{"formula": "ordered inverse spinel magnesium orthostannate", "sg": "P4_122", "case": "temperature: 300, bands: hse06, carriers: electrons, doping: 19", "xc": "strained cells' levels (r²SCAN, without spin-orbit coupling)", "deformation potential constant E_1 for electrons [eV]": 4.3}
{"formula": "ScRuSb", "sg": "Pnma", "xc": "DFT-r2SCAN", "density [g/cm^3]": 7.74, "cohesion energy [eV per atom]": 5.05, "Fermi-level density of states [per eV per atom]": 0.207}
{"formula": "CaPtP", "sg": "P6_3/mmc", "xc": "linear response in PBEsol", "λ": 0.62}
{"formula": "Ti2O3F", "sg": "Amm2", "xc": "r²SCAN+rVV10", "density [g/cm^3]": 4.16, "energy relative to the most stable decomposition products [meV atom⁻¹]": 32, "cohesion energy [eV per atom]": 6.61, "Fermi-level density of states [per eV per atom]": 0.48, "experiment": "Ti2O3F (rutile, P42/mnm): density = 4.26 g/cm³ (X-ray density, X-ray cell)"}